Computed values

Crystal; Symmetry; System; Theory; Remark; Result
pristine α-Al₂O₃(0001); -; Ti atom (bonded to 4 O, and to 3 O of the surface) of intact adsorbed Ti(OiPr)4, coverage 0.73 × 10¹⁴ cm⁻²; r²SCAN ΔSCF on r²SCAN+rVV10 geometries; "not checked against measurements; less sure for a transition metal in a compound"; initial-state part of the Ti 2p3/2 shift (relative to Ti bonded to 4 O in gaseous Ti(OiPr)4) 2.80 eV
neutral Na atom interacting with a neutral Rb atom in vacuum; -; lowest electronic state found, relative to the separated-atom limit; scalar-relativistic r²SCAN; not checked against measurements; "interaction energy (1.8 Å apart) 5.193 eV; interaction energy (2 Å apart) 2.741 eV; interaction energy (2.2 Å apart) 1.478 eV; interaction energy (2.4 Å apart) 0.762 eV; interaction energy (2.6 Å apart) 0.312 eV; interaction energy (2.8 Å apart) 0.007 eV"
hydrolytic cleavage of the Si-C bond in aqueous Si(OSiH₃)₃-CH₃ (a cluster representing a low-k OSG dielectric); -; associative pathway in pure water, 3 extra explicit H2O; PBE0-D3(BJ)/SMD//B3LYP-D4; this method missed its lab check; "Gibbs energy of the reactant complex relative to the separated reactants (25 °C) 26.9 kJ/mol; Gibbs energy of the first transition state relative to the separated reactants (Si-O forms and 2 H transfers, 25 °C) 114.1 kJ/mol; Gibbs energy of the second transition state relative to the separated reactants (Si-C breaks and H transfer, 25 °C) 200.1 kJ/mol; Gibbs energy of the product complex relative to the separated reactants (25 °C) -61.0 kJ/mol"
β-Ga2O3; C2/m; interstitial C, net spin 1 μB at charge -1 and 0 μB at charge -2; DD-r²SCAN; such values missed their lab check; "relaxation energy (charge -1, from the geometry of charge -2) 1.26 eV; Huang Rhys factor (charge -1, from the geometry of charge -2) 26; effective phonon energy (charge -1, along the -1/-2 configuration coordinate) 43 meV; relaxation energy (charge -2, from the geometry of charge -1) 1.36 eV; Huang Rhys factor (charge -2, from the geometry of charge -1) 26; effective phonon energy (charge -2, along the -1/-2 configuration coordinate) 48 meV"